DFT results

- NaGeI3 [P21/m]: GGA-PBE ⟨d⟩ from the Na site to its 7 NNs 3.546 angstrom